DFT results

## cyclo[C(CH)CHCHCHCH]_ad + O_ad → cyclo[C(C)CHCHCHCH]_ad + OH_ad on the (211) surface of Rh
rev-vdW-DF2 results
remark: not checked against measurements
ΔrE for separately adsorbed species: -0.53 eV

## bare Mo(110), reaction C4H9S* + H2O → BuSH + OH* at a full inhibitor layer of butanethiol (bound by BuSH → C4H9S* + ½ H2; 5.9 per nm²), 1.54 nm² cell
RPBE//r2SCAN+rVV10 results
remark: r2SCAN+rVV10 missed its lab check on layers' densities and losses
reaction energy to the adsorbed products, relative to the separated reactants: 1.33 eV
net reaction energy with reactants and products at infinite separation: 0.06 eV
by-product desorption energy: -1.27 eV

## elementary step Mo(NH2)F* → MoF* + NH2* on the Mo/N termination of β-Mo2N(001)
rev-vdW-DF2 results
remark: this method puts whole depositions too far uphill
ΔrE for separately adsorbed species: 0.51 eV

## CH3CHCHCH2(a) → CH2CHCHCH2(a) + H(a) on the Ru(10-15) facet
optB88-vdW//rev-vdW-DF2 results
remark: not checked against measurements
ΔrE for separately adsorbed species: -0.51 eV

## the reaction CHC* → CH* + C* on Al/Sc-terminated Al3Sc(111) precovered with 13.8 N per nm², 1.16 nm² cell
RPBE//rev-vdW-DF2 results
remark: not checked against measurements; the surface itself rearranges; the layer rearranges into a lower form than its reference; the layer rearranges into a higher form than its reference, and a lower one may exist; an adsorbed state may be short-lived; an adsorbed atom has sunk below the surface; the layer has a lower arrangement that the search missed; the layer is metastable
ΔrE for separately adsorbed species: 0.56 eV

## Si30C10O55H30 supercell representing OSG (SiCOH) with 1 terminal methyl per 3 Si, reaction Si-O + NH3 → Si-NH2 + H-O of one molecule with one Si-O bond, scission of a representative 1.62 Å bond, with 4 O around the attacked silicon and 2 Si subtending 137° at the leaving oxygen
rev-vdW-DF2 on r2SCAN+rVV10 geometries results
remark: the same calculation in r2SCAN+rVV10 missed its lab check on reaction energies; the glass is a bond-switching model
reaction energy relative to the gas-phase molecule and the pristine glass (negative = exothermic): 1.10 eV

## hydroxylated monoclinic ZrO2(-111) with 4.5 bridging OH nm⁻², reaction Zr(NMe2)4 → Zr(NMe2)3* + NMe2* (Zr(NMe2)4 = tetrakis(dimethylamido)zirconium) at a full inhibitor layer of (dimethylamino)trimethylsilane (bound by SiMe3(NMe2) + H* → SiC3H9* + C2H7N; 3.0 per nm²), less one molecule per cell,, surface cell area 1.33 nm²
rev-vdW-DF2//r2SCAN+rVV10 results
remark: not checked against measurements; other bonds change too
reaction energy to the adsorbed products, relative to the separated reactants: -1.16 eV

## H–N bond cleavage in adsorbed NH, leaving H* and N*, on TaSi2(10-12) with Si termination
RPBE//rev-vdW-DF2 results
remark: not checked against measurements; the surface itself rearranges
ΔrE for separately adsorbed species: 0.30 eV

## α-cristobalite SiO2(101) with 4.9 single silanols per nm², reaction O-H* + RuO4 → O-RuO3(OH)*, 1.63 nm² cell
rev-vdW-DF2//r2SCAN+rVV10 results
remark: not checked against measurements
reaction energy to the adsorbed products, relative to the separated reactants: 0.62 eV

## amorphous hydrogenated silicon-rich nitride (SiN:H) with 13 atomic percent hydrogen (simulation cell Si52N56H16), reaction Si-Si + HF → Si-F + H-Si of one molecule with one Si-Si bond, one representative bond, r = 2.41 Å, attacked atom Si (neighbors H ×1, N ×2, Si ×1), leaving atom Si (neighbors N ×3, Si ×1, angles to the bond 107°/110°/111°)
rev-vdW-DF2 on r2SCAN+rVV10 geometries results
remark: the same calculation in r2SCAN+rVV10 missed its lab check on reaction energies; the glass is a bond-switching model
reaction energy relative to the gas-phase molecule and the pristine glass (negative = exothermic): -0.69 eV

## GaN (0001) face covered with adsorbed hydrogen, reaction GaCH3(g) + H* → GaH(CH3)* (insertion in a surface bond) at a surface Ga atom, fractional H surface coverage 0.75, slab supercell with 1.05 nm² surface area per side
RPBE//r2SCAN+rVV10 results
remark: not checked against measurements; other bonds change too
ΔE_rxn from the separated reactants to the product: -1.18 eV

## Ir(111) with 3.9 O per nm² on its terrace, etch step *IrO + *O → IrO2(g) (the Ir is an adatom, and takes O from the terrace), 1.02 nm² cell
rev-vdW-DF2//r2SCAN+rVV10 results
remark: not checked against measurements; the open-shell product is less sure
ΔE_rxn including desorption of the products: 3.63 eV
E_des of the gaseous product: 3.37 eV